Calculated properties

Compound & Symmetry & System & Method & Result \\
\hline
barium calcium antimonide BaCaSb4 & Pm & biaxially strained by -0.8% in the (001) plane & GGA-PBE & cell parameter a 4.822 Å; unit cell dimension b 4.338 Å; cell parameter along the c axis 9.568 Å; volumetric mass density 5.651 g/cc; average nearest-neighbour interatomic distance 3.115 Å; shortest Ca nearest-neighbour distance 3.298 Å \\
Zr3Ge3N8 & C2 & - & r²SCAN & m_h* (harmonic average over directions) 1.050 m₀ \\